DFT results

GGA-PBE gives Ti₂CN (P4/mmm) (+1% uniaxial strain along [100]) a calculated band-gap energy of 0.00 eV.